DFT results

| Crystal | Case | Method | Remark | Result |
|---|---|---|---|---|
| the reaction cyclo[CH2CH2CH2CH2CH2CH2]* → cyclo[CH2CH2CH2CH2CH2CH]* + H* on Mo/N-terminated β-Mo2N(001) | - | rev-vdW-DF2 | not checked against measurements | reaction energy (each species adsorbed separately) -0.13 eV |
| the reaction CH3CH(CH3)OH* → CH3C(CH3)OH* + H* on Ir(111) | - | RPBE//rev-vdW-DF2 | not checked against measurements | reaction energy (each species adsorbed separately) 0.25 eV |
| amorphous SiO2 film surface with an areal OH density of 4.1/nm² | reaction O-H* + Hf(NMe2)4 → O-Hf(NMe2)3* + HNMe2 (Hf(NMe2)4 = tetrakis(dimethylamido)hafnium) at a full inhibitor layer of pivalic acid (bound by tBuCOOH + OH* → C5H9O2* + H2O; 2.8 per nm²), cell footprint 1.45 nm² | ωB97M-V//r2SCAN+rVV10 | not checked against measurements; one patch of a glass that a learned potential made; the slab has a lower form | reaction energy (from the separated reactants to the adsorbed products) -1.11 eV; reaction energy (from the separated reactants to the separated products) -1.56 eV |
| amorphous HfO2 film surface with an areal OH density of 6.7/nm² | reaction Hf(NEtMe)4 → HfC12H32N4(H)* (in which the surface's O-H bond parts, with what it took from the surface in brackets; Hf(NEtMe)4 = tetrakis(ethylmethylamido)hafnium) at a full inhibitor layer of butylphosphonic acid (bound by BuPO3H2 + OH* → PC4H10O3* + H2O; 3.3 per nm²), less one molecule per cell,, cell footprint 1.19 nm² | ωB97M-V//r2SCAN+rVV10 | not checked against measurements; one patch of a glass that a learned potential made | reaction energy (from the separated reactants to the adsorbed products) -2.22 eV |
| H-precovered GaN(0001), reaction site excepted | reaction Cl* + H* → HCl(g) (recombinative desorption) at two neighbouring top atoms (Ga-Cl and Ga-H), 0.75 ML H coverage, 1.05 nm² surface cell | HSE06-D3(BJ)//r2SCAN+rVV10 | not checked against measurements | reaction energy (to the separated products) 3.72 eV |
| CHCC* → CH* + C2* on Ni-terminated δ-Ni2Si(100) (lattice parameters b < a < c) | - | RPBE//rev-vdW-DF2 | not checked against measurements | reaction energy (each species adsorbed separately) 0.47 eV |
| Si0.5Ge0.5(100)-(2×1) with the dangling bond of each dimer atom saturated by one H | reaction Ge-H* + Ge2H6 → Ge-GeH2(GeH3)* + H2, cell footprint 1.22 nm² | HSE06-D3(BJ)//r2SCAN+rVV10 | not checked against measurements; one random arrangement of the alloy | reaction energy (from the separated reactants to the adsorbed products) -0.80 eV; reaction energy (from the separated reactants to the separated products) -0.72 eV; desorption energy of the gaseous product 0.07 eV |
| cyclo[C(CH2)CHCHCHCH]* → cyclo[C(CH)CHCHCHCH]* + H* on Rh(211) | - | optB88-vdW//rev-vdW-DF2 | not checked against measurements | reaction energy (each species adsorbed separately) 0.44 eV |